Computed values

We ran r²SCAN+rVV10 on triclinic C5H10N2S5 (space group P-1) and found that its m_e* (9° from [100]) is 1.9 mₑ, its m_e* at 10° from [011] is 3.6 mₑ and its m_e* at 19° from [01−1] is 5.9 mₑ.